| compound | symmetry | case | method | DOS within ~0.4 eV of E$_{F}$ [states/eV per atom] |
|---|---|---|---|---|
| AuV$_{4}$C$_{2}$S | P$\bar{6}$m2 | point defect S$_{Au}^{0}$, 32-atom cell | DFT (r2SCAN) | 0.622 |
| Au$_{3}$PtSc$_{4}$ | Pmmm | point defect V$_{Pt}^{0}$, 32-atom cell | DFT (PBEsol) | 0.803 |
| Ru$_{2}$Co$_{3}$Mn | Amm2 | - | DFT (r2SCAN) | 1.210 |
| ZrYN$_{2}$ | P4/mmm | - | rev-vdW-DF2 | 0.242 |